First-principles data

Formula, Space group, System, Theory, Remark, ¹⁷O HFC principal value Aii (lowest in magnitude) [MHz], ¹⁷O HFC principal value Aii (second largest in magnitude) [MHz], Largest-magnitude principal value of the ¹⁷O hyperfine tensor [MHz], Core-polarization contribution to the ¹⁷O isotropic hyperfine coupling constant [MHz]
corundum (alumina), -, "nearest-neighbor C_Al–H_i pair, charge +1, spin 1/2, about C1 symmetry, nucleus: O with 4 Al at 1.84 to 1.97 Å, 2.55 Å from the atom with the most spin", DFT-HSE06, this charge is never the stable one, -5.37, -5.51, -14.9, 2.05
α-quartz silica, #154, "nearest-neighbor B_Si–Mg_Si pair, charge -2, spin 1/2, about C1 symmetry, nucleus: O with 1 B at 1.47 Å and 1 Mg at 2.00 Å, with the most spin", DFT-HSE06, -, 85.0, 85.6, -315, 111
monoclinic hafnium oxide, #14, "nearest-neighbor Ti_Hf–V_O pair, charge +1, spin 1/2, on the O site with 3 Hf at a mean 2.08 Å, about C1 symmetry, nucleus: O with 1 Ti at 2.12 Å and 3 Hf at 2.13 to 2.21 Å, 2.12 Å from the atom with the most spin", DFT-HSE06, -, -1.33, -1.75, -9.66, 0.91
zircon-type hafnium silicate, -, "P_Si center, charge -2, spin 1/2, about C1 symmetry, nucleus: O with 1 Si at 1.66 Å and 2 Hf at 2.06 to 2.30 Å, 2.88 Å from the atom with the most spin", DFT-HSE06, this charge is never the stable one, -11.6, -11.8, -17.7, 1.22
rutile GeO2, P42/mnm, "vacancy of Ge, charge -2, spin 1, about Ci symmetry, nucleus: O with 3 Ge at 1.86 to 1.93 Å, 2.55 Å from the atom with the most spin, mean of 2 alike", DFT-HSE06, -, -0.14, -0.57, -7.05, 1.70
C-type yttrium oxide, -, "V_O center, charge +1, spin 1/2, about C1 symmetry, nucleus: O with 4 Y at 2.17 to 2.35 Å, 6.23 Å from the atom with the most spin", DFT-HSE06, -, -6.66, -6.68, -10.6, 0.92
β-gallium oxide, -, "nearest-neighbor C_O–H_i pair, charge 0, spin 1/2, on the O site with 3 Ga at a mean 1.91 Å, about Cs symmetry, nucleus: O with 4 Ga at 1.87 to 2.09 Å, 2.87 Å from the atom with the most spin, mean of 2 alike", DFT-HSE06, this charge is never the stable one, -3.87, -3.90, -18.6, 3.87
zinc oxide, -, "Ru_Zn center, charge +3, spin 1/2, about Cs symmetry, nucleus: O with 3 Zn at 1.96 to 1.99 Å and 1 Ru at 2.08 Å, 2.08 Å from the atom with the most spin", DFT-HSE06, -, -0.07, 4.21, 6.17, -0.42
IGZO, #10, "Fe_Ga center, Ga and Zn ordered in rows, charge 0, spin 5/2, about Cs symmetry, nucleus: O with 1 Fe at 1.97 Å and 3 In at 2.20 to 2.23 Å, 1.97 Å from the atom with the most spin", DFT-HSE06, -, -10.3, -10.5, -17.3, 3.28
monoclinic zirconia, -, "Si_Zr center, charge -1, spin 1/2, about C1 symmetry, nucleus: O with 1 Si at 1.66 Å and 2 Zr at 2.13 to 2.22 Å, 1.66 Å from the atom with the most spin", DFT-HSE06, -, -53.7, -55.2, -80.2, 5.39
rutile tin dioxide, -, "N_O center, charge +1, spin 1, about Cs symmetry, nucleus: O with 3 Sn at 2.07 to 2.08 Å, 2.73 Å from the atom with the most spin, mean of 2 alike", DFT-HSE06, this charge is never the stable one, 0.49, 1.04, -16.4, 4.48
bixbyite In2O3, Ia-3, "Ni on In's site, charge -1, spin 1, on the In site with 6 O at a mean 2.18 Å, about S6 symmetry, nucleus: O with 3 In at 2.11 to 2.19 Å and 1 Ni at 2.15 Å, 2.15 Å from the atom with the most spin, mean of 6 alike", DFT-HSE06, -, -14.1, -14.2, -25.3, 2.26